Calculated properties

r²SCAN + SOC run on Y(SeO4)F (space group C2/m), electrons finished: thermoelectric power at 300 K and a carrier density of 1e+18 cm⁻³ = -508 μV/K, thermoelectric power at 300 K and a carrier density of 1e+19 cm⁻³ = -314 μV/K, thermoelectric power at 300 K and a carrier density of 1e+20 cm⁻³ = -155 μV/K, thermoelectric power at 300 K and a carrier density of 1e+21 cm⁻³ = -71 μV/K
r²SCAN + SOC run on Mg2InTaO6 (space group R3, rhombohedral), electrons in the conduction band finished: thermoelectric power at 300 K and a carrier density of 1e+18 cm⁻³ = -615 μV/K, thermoelectric power at 300 K and a carrier density of 1e+19 cm⁻³ = -417 μV/K, thermoelectric power at 300 K and a carrier density of 1e+20 cm⁻³ = -225 μV/K, thermoelectric power at 300 K and a carrier density of 1e+21 cm⁻³ = -77 μV/K